Compound	Symmetry	Theory	Remark	Heat of formation [eV/atom]
C4H6N2S2Ge	Pmmn, No. 59	DFT-LDA	doubtful: it includes the strain energy of another functional's geometry	-0.06
Na2Ag2GeSn	P-6m2, No. 187	HSE06 hybrid DFT	-	-0.01
Mg2Ti4CN	P-3m1, No. 164	RPA@r2SCAN	-	-0.69
YCo5	P6/mmm	DFT-LDA	doubtful: it includes the strain energy of another functional's geometry	-0.10